Computed values

Q: What does PBEsol give for Co<sub>2</sub>GePd (space group Fm-3m) (at the lattice parameters of Co<sub>2</sub>NiGe)?
A: The mean distance to the nearest neighbour is 2.427 Å and the mean distance from the Pd site to its 8 nearest neighbours is 2.427 Å.

Q: What does PBE give for LiAg3Ir2O6 (space group C2/m) (-3% uniaxial strain along [010], other dimensions held)?
A: The mean distance to the nearest neighbour is 2.047 Å, the shortest distance from Ag to its first shell of neighbours is 2.106 Å and the longest distance from Ag to its first shell of neighbours is 2.120 Å.

Task: estimate the PBE result for a sheet of HfSn2S4Se2 (+2.4% biaxial strain in its plane).
Answer: mean distance to the nearest neighbour 2.622 Å, height between the outermost atoms 3.123 Å, shortest distance from Se to its first shell of neighbours 2.714 Å and longest distance from Se to its first shell of neighbours 2.792 Å

Task: estimate the PBE result for CN<sub>5</sub>Zr<sub>6</sub> (space group C2/m) (+1.5% biaxial (010) strain at constant perpendicular cell length).
Answer: mean distance to the nearest neighbour 2.308 Å, shortest distance from C to its first shell of neighbours 2.308 Å and longest distance from C to its first shell of neighbours 2.322 Å

Task: estimate the PBEsol result for AsCl<sub>2</sub>CsSr<sub>2</sub> (space group P-6m2) (applied [0001]–[1-100] shear of +2.25%).
Answer: mean distance to the nearest neighbour 3.149 Å, shortest distance from Cs to its first shell of neighbours 3.354 Å and longest distance from Cs to its first shell of neighbours 3.433 Å

Q: What does r2SCAN give for AsB<sub>4</sub>N<sub>3</sub> (space group Cm) (at the lattice parameters of B<sub>4</sub>N<sub>3</sub>P)?
A: The mean distance to the nearest neighbour is 1.611 Å and the mean distance from the As site to its 4 nearest neighbours is 1.883 Å.

Q: What does PBEsol give for Pb<sub>3</sub>S<sub>2</sub>Se<sub>3</sub>Sn<sub>2</sub> (space group R3m) (+3% biaxial (001) strain at constant perpendicular cell length)?
A: The mean distance to the nearest neighbour is 2.883 Å, the shortest distance from S to its first shell of neighbours is 2.722 Å and the longest distance from S to its first shell of neighbours is 3.218 Å.

Task: estimate the LDA result for Al<sub>2</sub>AsInSb<sub>2</sub> (space group I-4m2) (at the lattice parameters of InGa<sub>2</sub>AsSb<sub>2</sub>).
Answer: mean distance to the nearest neighbour 2.584 Å and mean distance from the Al site to its 4 nearest neighbours 2.565 Å

Task: estimate the PBEsol result for InGaSb2 (space group P3m1) (-3.6% uniaxial strain along [11-20], other dimensions held).
Answer: mean distance to the nearest neighbour 2.663 Å, shortest distance from Ga to its first shell of neighbours 2.633 Å and longest distance from Ga to its first shell of neighbours 2.673 Å

Q: What does PBEsol give for PtAl (space group P4/mmm) (on the lattice of PtFe)?
A: The mean distance to the nearest neighbour is 2.618 Å and the mean distance from the Al site to its 10 nearest neighbours is 2.633 Å.

Q: What does PBEsol give for S<sub>4</sub>SnTi (space group Imma) (applied [010]–[001] shear of +5.4%)?
A: The mean distance to the nearest neighbour is 2.454 Å, the shortest distance from Sn to its first shell of neighbours is 2.540 Å and the longest distance from Sn to its first shell of neighbours is 2.636 Å.

Q: What does PBEsol give for Cr<sub>7</sub>N<sub>8</sub>W (space group P3m1) (at the lattice parameters of WMo<sub>7</sub>N<sub>8</sub>) (remark: doubtful)?
A: The mean distance to the nearest neighbour is 1.994 Å and the mean distance from the Cr site to its 6 nearest neighbours is 2.167 Å.

Task: estimate the LDA result for AsGa<sub>5</sub>Sb<sub>4</sub> (space group P4/mmm) (at the lattice parameters of In<sub>5</sub>AsSb<sub>4</sub>).
Answer: mean distance to the nearest neighbour 2.982 Å and mean distance from the Ga site to its 14 nearest neighbours 3.395 Å

Task: estimate the PBEsol result for Co<sub>4</sub>TaV (space group F-43m) (at the lattice parameters of TaNbCo<sub>4</sub>).
Answer: mean distance to the nearest neighbour 2.476 Å and mean distance from the V site to its 16 nearest neighbours 2.782 Å

Q: What does r2SCAN give for Al<sub>2</sub>NP (space group R3m) (uniaxial ε_[1-100] = +1.6%, ε<sub>⊥</sub> = 0)?
A: The mean distance to the nearest neighbour is 2.031 Å, the shortest distance from Al to its first shell of neighbours is 1.899 Å and the longest distance from Al to its first shell of neighbours is 2.107 Å.

Q: What does PBEsol give for Ba<sub>2</sub>O<sub>6</sub>RuTa (space group P4/mmm) (+3.6% biaxial (001) strain at constant perpendicular cell length)?
A: The mean distance to the nearest neighbour is 2.193 Å, the shortest distance from O to its first shell of neighbours is 1.954 Å and the longest distance from O to its first shell of neighbours is 2.100 Å.